Crystal, Symmetry, System, Method, Result
Rb2Ag2NpSe4 (rubidium silver neptunium selenide), No. 12, -, r2SCAN+rVV10 shifted to the HSE06 gap, refractive index n for 589 nm light polarised almost normal to the a–b plane 2.51; index of refraction at 9° to the b-axis for a wavelength of 589 nm 2.85; real part of the refractive index at 589 nm with the electric field 9° off the a axis 3.05
Ba2AuGa, R3m, -, r2SCAN+rVV10, ρλ product along the least favorable axis 58.4 ×10⁻¹⁶ Ω m²; transport spin polarization P_t 0.0 %
intermetallic Pd3AuAl2, No. 11, -, DFT-r2SCAN, imaginary dielectric function ε_2 (interband only) at 3 eV 9.1; imaginary dielectric function ε_2 (interband only) at 5 eV 6.1
YVMnSi2, I-4m2, -, DFT-r2SCAN, electronic DOS at the Fermi energy 0.50 per eV per atom
intermetallic Y2Pd2In3, No. 12, -, DFT-r2SCAN, 4d-projected electron count per Y site in the occupied bands 1.9; occupied Y 4d band centre relative to E_F -2.14 eV; 4d-projected electron count per Pd site in the occupied bands 9.3; occupied Pd 4d band centre relative to E_F -3.45 eV; 5s-projected electron count per In site in the occupied bands 1.1; occupied In 5s band centre relative to E_F -6.10 eV
intermetallic BaSrNi, No. 12, -, r2SCAN+rVV10, Ba-5d N(E_F) per eV per Ba atom 0.77; Sr-4d N(E_F) per eV per Sr atom 0.42; Ni-3d N(E_F) per eV per Ni atom 0.38
sodium zinc orthosilicate, No. 7, -, DFT-r2SCAN, m_e*[010] 0.43 mₑ; electron effective mass perpendicular to that direction 0.45 mₑ
Y4Ga2S (yttrium gallium sulfide), No. 12, -, DFT-r2SCAN, Bader partial charge averaged over Y sites 1.43 e; Bader partial charge averaged over Ga sites -1.96 e; Bader partial charge averaged over S sites -1.81 e
Ta2Fe3Si (tantalum iron silicide), No. 194, -, DFT-r2SCAN, second-order elastic constant C11 414 GPa; second-order elastic constant C12 120 GPa; second-order elastic constant C13 89.9 GPa; second-order elastic constant C33 379 GPa; second-order elastic constant C44 98.1 GPa
Na4Lu(CO3)3F, No. 9, -, DFT-r2SCAN, 5d-projected electron count per Lu site in the occupied bands 1.1; band center ε_5d − E_VBM of occupied Lu states -4.13 eV; 4f-projected electron count per Lu site in the occupied bands 14; band center ε_4f − E_VBM of occupied Lu states -2.35 eV; 2p-projected electron count per C site in the occupied bands 1.4; band center ε_2p − E_VBM of occupied C states -6.10 eV
K3Zn2NiF9 (potassium zinc nickel fluoride), No. 164, -, r2SCAN+U, largest local spin moment inside an integration sphere 1.75 μB
intermetallic CaGdNi2Zn, No. 44, -, DFT-r2SCAN, Ca-3d N(E_F) per eV per Ca atom 0.29; Gd-5d N(E_F) per eV per Gd atom 0.62; Gd-4f N(E_F) per eV per Gd atom 0.024; Ni-3d N(E_F) per eV per Ni atom 0.26; Zn-3d N(E_F) per eV per Zn atom 0.008
intermetallic Sc5Zr3, No. 31, -, DFT-r2SCAN, cell volume per atom 24 Å^3/atom
Sn6SbTe3S2, No. 12, -, r2SCAN+rVV10, imaginary dielectric function ε_2 (interband only) at 0.5 eV 32; imaginary dielectric function ε_2 (interband only) at 0.75 eV 23; imaginary dielectric function ε_2 (interband only) at 1 eV 26; imaginary dielectric function ε_2 (interband only) at 1.25 eV 39; imaginary dielectric function ε_2 (interband only) at 1.5 eV 47; imaginary dielectric function ε_2 (interband only) at 2 eV 45
scheelite-type YAsO4, I41/a, -, DFT-r2SCAN, Pugh's ratio B/G 2.08; longitudinal wave velocity 6.95 km/s; transverse elastic wave velocity v_t 3.77 km/s; v_m 4.20 km/s; Debye temperature 552 K; minimal lattice thermal conductivity (k_min) 1.6 W/mK
HgCo(SeCN)4, I-4, -, DFT-r2SCAN, absolute difference between majority- and minority-spin VBM energies 0.22 eV; opposite-spin CBM relative to the overall CBM 0.55 eV
BaCa3Rh, P1, -, DFT-r2SCAN, electronic DOS at the Fermi energy 0.67 per eV per atom
intermetallic Ni4Cu3Sn, No. 51, 119Sn Mössbauer resonance, DFT-r2SCAN, chemical isomer shift of tin relative to SnO2 or CaSnO3 1.36 mm/s; quadrupole splitting ΔE_Q of Sn 0.34 mm/s; Sn-site V_zz -4.12 ×10²¹ V/m²; quadrupole asymmetry parameter for tin 0.10
RbKPuO4 (rubidium potassium plutonium oxide), No. 63, -, r2SCAN+U, ΔE_hull 0.0 meV per atom; ρ 5.68 g cm⁻³
YH2Br, No. 164, -, r2SCAN+SOC, spin splitting of the valence band 0.00 meV; spin-splitting coefficient α_VB 0.00 eV Å; spin splitting of the conduction band 0.00 meV; conduction-band spin-splitting constant α 0.00 eV Å
intermetallic YMg2Pd, No. 63, -, DFT-r2SCAN, heat of formation -0.5 eV atom⁻¹
intermetallic Mn2Pt3Ga, No. 12, -, DFT-r2SCAN, 3d-projected electron count per Mn site in the occupied bands 5.5; occupied Mn 3d band centre relative to E_F -3.22 eV; 5d-projected electron count per Pt site in the occupied bands 9.1; occupied Pt 5d band centre relative to E_F -3.87 eV; 4s-projected electron count per Ga site in the occupied bands 1.3; occupied Ga 4s band centre relative to E_F -7.64 eV
Sc3P2Te, No. 194, -, DFT-r2SCAN, "unscreened Drude plasma energy 3.02 eV; minimum principal-axis bare plasma energy ħω_p,min 0.46 eV; lowest plasmon frequency 17.44 eV; interband absorption onset energy 0.70 eV; percentage of solar radiation absorbed by an opaque slab 59 %; visible light transmittance of a 10 nm film 44 %"
D019 Mg0.25Cd0.75, No. 194, -, DFT-r2SCAN, "unscreened Drude plasma energy 6.78 eV; minimum principal-axis bare plasma energy ħω_p,min 6.69 eV; lowest plasmon frequency 8.66 eV; −ε_1/ε_2 at 633 nm 1.7; percentage of solar radiation absorbed by an opaque slab 14 %; visible light transmittance of a 10 nm film 15 %"